DFT results

Calculations on ScZrBi in I4/mmm with r²SCAN+rVV10 yield a degree of elongation of the equilibrium particle shape of 1, a flatness of the equilibrium crystal shape of 1.39, a surface area fraction of the dominant form on the equilibrium crystal shape of 39 %, an area-averaged γ of the equilibrium crystal shape (ECS) of 1.196 J/m², a ΔE_f (5 nm particle) of -0.360 eV per atom and a sphericity of the equilibrium crystal shape of 0.91.
With r2SCAN, we obtain for monoclinic C2 Zr3 in #12 a degree of elongation of the equilibrium particle shape of 1.1, a flatness of the equilibrium crystal shape of 1.021, a surface area fraction of the dominant form on the equilibrium crystal shape of 32 %, an area-averaged γ of the equilibrium crystal shape (ECS) of 1.87 J/m², a ΔE_f (5 nm particle) of -0.576 eV per atom and a sphericity of the equilibrium crystal shape of 0.86.
Calculations on monoclinic Ge4 Y2 Zr3 in #14 with r2SCAN yield a degree of elongation of the equilibrium particle shape of 1.05, a flatness of the equilibrium crystal shape of 1.08, a surface area fraction of the dominant form on the equilibrium crystal shape of 20 %, an area-averaged γ of the equilibrium crystal shape (ECS) of 1.56 J/m², a ΔE_f (5 nm particle) of -0.726 eV per atom and a sphericity of the equilibrium crystal shape of 0.95.
Calculations on cubic Hg1 Mg3 Se4 in #215 with r²SCAN+rVV10 yield a degree of elongation of the equilibrium particle shape of 1, a flatness of the equilibrium crystal shape of 1, a surface area fraction of the dominant form on the equilibrium crystal shape of 86 %, an area-averaged γ of the equilibrium crystal shape (ECS) of 0.56 J/m², a ΔE_f (5 nm particle) of -1.017 eV per atom and a sphericity of the equilibrium crystal shape of 0.93.
Calculations on chalcopyrite CdGeAs2 with r²SCAN+rVV10 yield a degree of elongation of the equilibrium particle shape of 1, a flatness of the equilibrium crystal shape of 1.03, a surface area fraction of the dominant form on the equilibrium crystal shape of 40 %, an area-averaged γ of the equilibrium crystal shape (ECS) of 0.73 J/m², a ΔE_f (5 nm particle) of 0.011 eV per atom and a sphericity of the equilibrium crystal shape of 0.95.
With r²SCAN+U, we obtain for monoclinic Ca2 Ni3 O8 in #12 a degree of elongation of the equilibrium particle shape of 1.26, a flatness of the equilibrium crystal shape of 1.17, a surface area fraction of the dominant form on the equilibrium crystal shape of 46 %, an area-averaged γ of the equilibrium crystal shape (ECS) of 1.31 J/m², a ΔE_f (5 nm particle) of -1.470 eV per atom and a sphericity of the equilibrium crystal shape of 0.90.
With r2SCAN, we obtain for V4AlC3 MAX phase in #194 a degree of elongation of the equilibrium particle shape of 1.21, a flatness of the equilibrium crystal shape of 1, a surface area fraction of the dominant form on the equilibrium crystal shape of 43 %, an area-averaged γ of the equilibrium crystal shape (ECS) of 2.36 J/m², a ΔE_f (5 nm particle) of -0.407 eV per atom and a sphericity of the equilibrium crystal shape of 0.92.
Calculations on Bi2O2Te in I4/mmm with r2SCAN yield a degree of elongation of the equilibrium particle shape of 1, a flatness of the equilibrium crystal shape of 1.09, a surface area fraction of the dominant form on the equilibrium crystal shape of 38 %, an area-averaged γ of the equilibrium crystal shape (ECS) of 0.40 J/m², a ΔE_f (5 nm particle) of -0.890 eV per atom and a sphericity of the equilibrium crystal shape of 0.96.